HSE06 run on rhombohedral HgAl2Se2 (mercury aluminum selenide) (#166) finished: formation energy = -0.7 eV/atom
r2SCAN run on monoclinic ordered In0.2Al0.8Sb0.2P0.8 (#8) (remark: doubtful) finished: mean electron effective mass = 0.36 m_e